Calculated properties

Task: estimate the r²SCAN with HSE06 band edges result for the W_{Sr} defect in Aurivillius-phase Ta2Bi2SrO9 (Cmc21) (remark: spin-orbit coupling matters here, and is left out; less sure for a partly filled d or f shell; the host's gap is unsure).
Answer: E(4+/3+) - E_VBM 2.63 eV, E_CBM - E(4+/3+) 1.13 eV, E(3+/2+) - E_VBM 3.08 eV, E_CBM - E(3+/2+) 0.69 eV, E(2+/+) - E_VBM 3.33 eV and E_CBM - E(2+/+) 0.44 eV

Task: estimate the RPBE on r²SCAN+rVV10 geometries result for a ferroelectric Pca2_1 Hf0.5Zr0.5O2(001) film sandwiched between Ti-terminated TiN(111) electrodes under short-circuit conditions (8 cation planes thick, ordered alloy, rock-salt TiN strained to fit the film, abrupt single-domain model, polarization counted from cubic fluorite, with La in place of all the outermost cations and 1/2 O removed for each outermost cation at its top interface, polarized away from the top interface) (remark: the same calculation in HSE06 missed its lab check; the film became distorted at an interface).
Answer: electron SBH at the interface on the tail side of the polarization vector 1.65 eV, conduction-band offset from the electrode Fermi level (P toward the interface) 0.27 eV, hole Schottky barrier height with polarization pointing away from the interface 2.49 eV and hole injection barrier at the electrode to which the polarization points 3.86 eV

Task: estimate the r²SCAN on HSE06 geometries result for the C_{i}-Ti_{Si} associate in 4H-SiC (4H polytype, charge -1, spin 1/2, on the quasi-cubic site of Si, about Cs symmetry, nucleus: Ti with 5 C at 1.91 to 2.09 Å, part of the defect, 1.91 Å from the atom with the most spin) (remark: transition-metal guests' couplings missed their lab check; much of the isotropic part may be the PAW potential's error; the orbital term is left out, and may be large; in a test radical the isotropic part was over 25% off the all-electron value).
Answer: ⁴⁷Ti isotropic hyperfine coupling constant 3.57 MHz

Q: What does r²SCAN+rVV10 on r²SCAN geometries give for an Co atom inserted into amorphous Y2Si2O7 (mean over cells' lowest sites) (remark: not checked against measurements; a learned potential made the glass)?
A: The E(3+/2+) - E_VBM is 0.42 eV, the E(2+/+) - E_VBM is 2.72 eV and the E(+/-) - E_VBM is 3.50 eV.

Task: estimate the HSE06 on r²SCAN geometries result for Sn_In substitutional defect at a 90° Shockley partial with P core in InP (F-43m) (Burgers vector 1/6⟨112⟩, line along ⟨110⟩, glide plane (111), core structure: glide set, with the double-period reconstruction, one defect per 16.7 Å of line) (remark: the same calculation in r2SCAN missed its lab check in Si; includes the potential of a charged line, which depends on the cell).
Answer: segregation energy to the dislocation with E_F at VBM + 0.55 eV, sign chosen so that positive means attraction -0.01 eV and segregation energy to the dislocation with E_F at VBM + 1.35 eV, sign chosen so that positive means attraction 0.68 eV

Q: What does transition-state theory with Eckart tunneling on ωB97M-V//ωB97X-D3(BJ) give for the exchange reaction VCl4(g) + SiH2I2(g) → VCl3I(g) + SiH2ClI(g) (remark: not checked against measurements)?
A: The log10 of the reaction efficiency k/k_coll at 100 °C in the high-pressure limit is -19.2, the log10 of the reaction efficiency k/k_coll at 200 °C in the high-pressure limit is -16.3, the log10 of the reaction efficiency k/k_coll at 300 °C in the high-pressure limit is -14.4 and the log10 of the reaction efficiency k/k_coll at 400 °C in the high-pressure limit is -13.0.

Task: estimate the r²SCAN-D4//ωB97X-D3(BJ) result for the exit-channel complex of the gas-phase SiH(OCH3)3 + AlH3 → SiH2(OCH3)2 + AlH2(CH3O) ligand exchange (singlet) (remark: not checked against measurements).
Answer: enthalpy relative to the separated reactants at 298 K -129.4 kJ/mol

Task: estimate the r²SCAN+rVV10 result for Sb_4 on O-terminated TiN(111), O filling every site of the next N layer (lowest form found, unreacted with the surface) (remark: this method missed its lab check; an idealized termination).
Answer: E_b/n relative to isolated adatoms (positive = attractive) 1.77 eV, energy cost of splitting off one atom as an isolated adatom 2.34 eV, E_b = (E_slab + n E_atom − E_cluster/slab)/n 2.41 eV and fragmentation energy into adsorbed clusters of 2 and 2 atoms 2.90 eV

Task: estimate the PBEsol on HSE06 geometries result for the V_{O}-W_{Hf} associate in ZrHfO4 (Pc) (polar orthorhombic phase, Hf and Zr in alternate (001) planes, charge -1, spin 1/2, on the O site with 1 Hf and 2 Zr at a mean 2.11 Å, about C1 symmetry) (remark: this charge is never the stable one; the ground state is unsure).
Answer: spin population summed over all Hf atoms 0.02 electrons, spin population summed over all O atoms 0.23 electrons, spin population summed over all W atoms 0.69 electrons and spin population summed over all Zr atoms 0.07 electrons

Task: estimate the r²SCAN result for an O atom (bonded to 5 Zn; 2.78 Å from the defect) at an O vacancy holding one H (charge -1; as H on metal; the missing O was bonded to 1 Ga and 3 Zn; nearest metals Zn at 1.5 Å, Ga at 1.7 Å, Zn at 2.0 Å, Zn at 2.3 Å and Ga at 3.5 Å) in amorphous In-Ga-Zn oxide (In:Ga:Zn = 1:3:6) (remark: not checked against measurements; a learned potential made the glass; metals trap two of the electrons, and in HSE06 such forms are almost never as stable as charge +1; without the cell's charged background, about 0.2 eV higher per unit of positive charge; with the core hole its sign may differ).
Answer: initial-state contribution to the O 1s binding energy shift from the average over O atoms in the defect-free film -0.48 eV and initial-state O 1s core-level shift (CLS) from the same atom's binding energy in the pristine structure -0.31 eV

Q: What does HSE give for interstitial H in amorphous Ga-Sn-Zn oxide (Ga:Sn:Zn = 1:2:4) (remark: a learned potential made the glass; not checked against measurements; the RPA puts such levels lower in energy)?
A: The σ of ε(+1/-1) over sites is 0.25 eV, the transition energy E(+1/-1), standard deviation over sites, after any downhill jump in each charge state is 0.25 eV and the site-to-site standard deviation of the charge transition level ε(+1/-1) with the -1 state restricted to the hydride is 0.18 eV.

Task: estimate the PBEsol on HSE06 geometries result for the Ge_{Al}-Ge_{Al} associate in wurtzite AlN (P63mc) (charge +1, spin 1/2, about Cs symmetry, nucleus: N with 3 Al at 1.90 to 1.91 Å and 1 Ge at 1.94 Å, 1.94 Å from the atom with the most spin, mean of 2 alike) (remark: this charge is never the stable one).
Answer: ¹⁴N isotropic hyperfine coupling constant 38.0 MHz, dipolar hyperfine coupling T of ¹⁴N (A∥ = A_iso + 2T) 2.67 MHz, ¹⁴N nuclear quadrupole coupling constant 1.68 MHz and local spin population from Voronoi analysis 0.065 electrons

Q: What does optB86b-vdW on r²SCAN geometries give for cobalt impurity atoms dissolved in ZrC (Fm-3m) (rich limits set by the pure elements or spontaneous vacancies, ignoring other compounds) (remark: the same calculation in r2SCAN missed its lab check; this route is in doubt)?
A: The Zr-rich equilibrium activation enthalpy of diffusion via V_Zr, with its most stable site as the zero of energy is 11.09 eV and the C-rich equilibrium activation enthalpy of diffusion via V_Zr, with its most stable site as the zero of energy is 8.35 eV.

Q: What does HSE give for a Ga dangling bond (backed by three N) after Br addition, near the interface of SiO2 on the polar faces of GaN (0.7 Å into the GaN from interface 1, the Ga face, (0001), of GaN against SiO2) (remark: one site in one model; one charge is only metastable; a lower structure may be missing; the passivant doesn't stay bonded at the defect; the defect moves or rebonds away from this site; this method missed its lab check)?
A: The 0/-1 trap level above the GaN valence band edge is 3.60 eV.

Task: estimate the r²SCAN with a full core hole result for an O atom (neighbours Zn at 1.90 Å (which has 5 O), Zn at 1.99 Å (5 O), In at 2.12 Å (6 O), In at 2.27 Å (5 O)) in non-crystalline In-Zn oxide of metal composition In:Zn = 1:2 (defect-free, quenched sample 7, 1 eV broadening, energy scale calibrated to ZnO's measured peak) (remark: not checked against measurements; a learned potential made the glass).
Answer: O K-edge XAS peak cross-section (1st of 4 peaks) 0.95 Mb, oxygen K-edge photoabsorption cross section at peak 2 of 4 0.91 Mb, O K-edge XANES peak cross-section (peak 3 of 4) 0.51 Mb and O K-edge XAS intensity at the top of peak 4 of 4 (as a cross section) 0.47 Mb

Task: estimate the DLPNO-CCSD(T)/CBS//B3LYP-D4 plus ωB97M-V/SMD solvation result for the reaction Si(OH)3(N(CH3)(SiH3)) + H2O = SiH3(NHCH3) + Si(OH)4 (aqueous, as written) (undissociated molecules at 1 mol/L in pure water, no explicit solvent) (remark: checked against only a few measurements).
Answer: ΔG of reaction (25 °C) -43.3 kJ/mol

Task: estimate the r²SCAN+rVV10 result for the ligand transfer O* + GeF4 → O-GeF3* + F*, which hands F to a top Mo atom (originally bonded to 6 O) on bare α-MoO3(010) (1.29 nm² cell) (remark: not checked against measurements; the slab may be too thin).
Answer: E_ads of the reactant prior to reaction (more negative = stronger binding) -0.41 eV and energy change from the separated reactants to the product 0.19 eV

Q: What does HSE give for the Hg_{Ti} defect in rutile (TiO2) (charge -1, spin 1/2, about Ci symmetry, nucleus: O with 2 Ti at 1.93 to 1.94 Å and 1 Hg at 2.13 Å, 2.13 Å from the atom with the most spin, mean of 2 alike) (remark: this charge is never the stable one)?
A: The ¹⁷O principal hyperfine coupling constant (smallest in magnitude) is -6.16 MHz, the principal component of A(¹⁷O) with the second-largest magnitude is -7.70 MHz, the oxygen-17 hyperfine interaction tensor eigenvalue farthest from zero is -117 MHz and the core correction A_1c to the ¹⁷O Fermi-contact hyperfine coupling is 32.1 MHz.

Q: What does HSE give for the Li_{i}-N_{O} associate in beta-Ga2O3 (C2/m) (charge +1, spin 1/2, on the O site with 3 Ga at a mean 1.87 Å, about C1 symmetry)?
A: The spin population summed over all Ga atoms is -0.01 electrons, the spin population summed over all Li atoms is 0.00 electrons, the spin population summed over all N atoms is 0.89 electrons and the spin population summed over all O atoms is 0.12 electrons.

Q: What does r²SCAN ΔSCF on r²SCAN+rVV10 geometries give for a surface O atom (bonded to 2 La, and to Ta of the adsorbate; 0.2 Å below the adsorbate-free surface's top heavy atom) beside the adsorbed product of the step O-Ta(NtBu)(NEt2)2* + H2O → O-Ta(NtBu)(NEt2)(OH)* + HNEt2 (earlier: Ta(NtBu)(NEt2)3 binds at O-H and loses NEt2 as HNEt2) on hydroxyl-terminated hexagonal La2O3(0001) with a surface OH density of 10.0 nm⁻² (coverage 0.83 per nm²) (remark: its lab check passed, but had no case like this; one of several forms of this termination; the surface is metastable, as it has a lower form; the product may have lower forms; a little less sure, as it converged slowly)?
A: The BE(O 1s) relative to E_vac of the surface prior to adsorption (single-line experimental calibration) is 533.02 eV.

Q: What does LAK on r²SCAN geometries give for an O atom (bonded to 1 In, 1 Ga and 1 Zn at 1.85 to 2.04 Å) in amorphous In-Ga-Zn oxide (In:Ga:Zn = 1:4:1) (defect-free, quenched sample 6) (remark: such values missed their lab check; a learned potential made the glass)?
A: The electric quadrupole coupling constant C_Q of the O-17 nucleus is 4.28 MHz.

Q: What does HSE give for the monoclinic P21/c phase of HfO2 with 1.56% of the O atoms removed for charge compensation and 6.25% of the cations replaced by La, layer by layer, in adjacent cation planes normal to the b axis of the ferroelectric phase (stress-free, Hf30La2O63 cell)?
A: The mean static dielectric constant at fixed strain is 17.9, the minimum principal value of the static relative permittivity tensor at fixed strain is 15.4, the ε_2^S (static, ε_1^S ≤ ε_2^S ≤ ε_3^S, principal values) is 18.7 and the highest principal static relative permittivity at constant strain is 19.7.

Q: What does optB88-vdW on rev-vdW-DF2 geometries give for an ordered monolayer of the sulfonic acid C4H10O3S (R-SO3H → RSO3* + ½ H2, R = butyl) on bare Ag(111) (remark: not checked against measurements; a small difference, which magnifies errors)?
A: The ΔE per added molecule (3.47 → 3.97 molecules/nm², ΔE < 0 favorable) is -1.9 eV and the ΔE per added molecule (3.97 → 4.63 molecules/nm², ΔE < 0 favorable) is -1.2 eV.

Q: What does optB88-vdW//rev-vdW-DF2 give for CH3OH* dissociation to CH2OH* and H* on the Ru(0001) surface at a Cp precoverage of 1.3 nm⁻² (1.59 nm² cell) (remark: the same calculation in rev-vdW-DF2 missed its lab check on clean surfaces' barriers; any barrier to entering the layer is left out)?
A: The transition-state energy relative to the gas-phase reactant is 0.09 eV.

Task: estimate the rev-vdW-DF2 result for Al(C2H5)3(ads) → Al(C2H5)2(ads) + C2H5(ads) on the Al-terminated (110) surface of Al3Ta at a N(CH3)2 precoverage of 2.9 nm⁻² (1.4 nm² cell) (remark: this method missed its lab check on clean surfaces' barriers; the layer rearranges into a higher form than its reference, and a lower one may exist; it binds differently on the clean surface; the clean surface's value is doubtful).
Answer: change in transition-state energy from the clean surface, with both energies relative to the gas 0.87 eV

Q: What does r²SCAN give for an In atom (bonded to 6 O; to 7 O without the defect; 3.50 Å from the defect) at an O vacancy with one H 2.1 Å away (charge -1; as H on metal; the missing O was bonded to 3 In; the metals nearest to the vacant site are In at 1.7 Å, In at 1.8 Å, In at 2.2 Å, In at 3.6 Å and In at 3.9 Å) in amorphous In-Zn oxide (In:Zn = 5:1) (remark: not checked against measurements; a learned potential made the glass; the structure isn't a minimum in HSE06; metals trap two of the electrons, and in HSE06 such forms are almost never as stable as charge +1; without the cell's charged background, about 0.2 eV higher per unit of positive charge; with the core hole its sign may differ)?
A: The initial-state contribution to the In 1s binding energy shift from the average over In atoms in the defect-free film is -0.14 eV and the initial-state In 1s core-level shift (CLS) from the same atom's binding energy in the pristine structure is -0.09 eV.

Q: What does r²SCAN+rVV10 give for the reaction GaCH3(g) + H* → GaH(CH3)* (insertion in a surface bond) at a surface Si atom on H-covered Si(111) (1.15 nm² cell)?
A: The Ga-Si internuclear distance across the new bond in the optimized product structure is 2.40 angstrom and the Ga-H internuclear distance across the new bond in the optimized product structure is 1.56 angstrom.

Q: What does DD-r²SCAN give for the Au_{Ti} defect in antiferrodistortive TiSrO3 (net spin 1 μB at charge -2 and 0 μB at charge -3) (remark: one charge is never the lowest (negative U); one vibration describes it poorly; depends on the cell's size; may include a distortion of the host itself; such values missed their lab check)?
A: The S_HR in charge state -2, from the geometry of charge state -3 is 79, the effective mode energy in charge state -2, one-dimensional -2/-3 configuration coordinate is 16 meV, the S_HR in charge state -3, from the geometry of charge state -2 is 86, the effective mode energy in charge state -3, one-dimensional -2/-3 configuration coordinate is 18 meV and the free-to-bound emission linewidth at 0 K (hole capture in charge state -3) is 0.42 eV.

Q: What does PBE0-D3(BJ)//ωB97X-D3(BJ) give for the gas-phase protolysis W((CH3)3CN)2(N(CH3)2)2 + HCOOH → W((CH3)3CN)2(N(CH3)2)(HCOO) + HN(CH3)2 (remark: the same calculation in ωB97M-V missed its lab check on activation energies; the saddle lies below the separated products; a lower saddle may exist)?
A: The H(TS) − H(separated reactants) at 298 K on the singlet (S = 0) surface is -38.3 kJ/mol.

Q: What does RPBE give for substitutional P–V_Rh pair diffusion along the Σ3 (112)[1-10] symmetric tilt grain boundary in CsCl-type RhAl (remark: not checked against measurements; a path might leave an antisite behind)?
A: The E_m along [1-10] is 2.84 eV, the E_m along [11-1] is 3.14 eV, the lowest-direction migration energy relative to bulk is -0.25 eV and the migration barrier in the easiest direction minus the bulk's, plus the segregation energy is -1.79 eV.

Q: What does RPBE on rescaled r²SCAN geometries give for a self-supporting film (orientation (101), thickness 0.38 nm) of W2N (I41/amd) (6 atomic layers, both faces W-terminated and cut 0.94 Å above the next N/W layer, 300 K, current along [1-1-1]) (remark: not checked against measurements)?
A: The conductance per unit width in the ballistic limit is 5.20 G₀/nm, the ballistic Landauer conductance per cross-sectional area G/A is 1.06 ×10¹⁵ S/m², the ballistic conductance per area normalized to the bulk value is 1.30 and the conductivity normalised by its bulk value at the same constant τ is 0.896.

Task: estimate the r²SCAN+rVV10 result for the band of the antisymmetric C-H stretch of CH3 bonded to Si (6 modes per cell) at the reacting site before the step O-SiMe3* + [AlMe2(OiPr)]2 → O-Al2Me3(OiPr)2* + SiMe4 (earlier: SiMe3(NMe2) binds at O-H and loses NMe2 as HNMe2) on α-cristobalite SiO2(101) with 4.9 single silanols per nm² (1.6 nm² cell) (remark: not checked against measurements).
Answer: per-cell infrared absorption intensity for light polarized normal to the surface 17 km/mol